Simulation summary

formula  theory  trap energy E$_{T}$ − E$_{V}$ [eV]  log10(c$_{p}$) [cm³/s]  electron radiative capture coefficient [10⁻¹³ cm³/s]
GaN:(Sr–O)  VASP (PBE+U)  0.5334  -6.50  1.16